Crystal	Functional	Remark	Result
Rh2Si/gallium antimonide (110) stack	r2SCAN with HSE06 band edges	this method failed a lab check: a barrier's change between two contacts on one III–V crystal; this method failed a lab check: a barrier's change between two nitrides or other such compounds on Si or Ge	electron barrier 0.26 eV; hole barrier 0.27 eV
FeNi(100) [P4/mmm]/zinc telluride (110) [F-43m] interface	r2SCAN+rVV10	this method failed a lab check: work of separation	work of separation 2.20 J/m²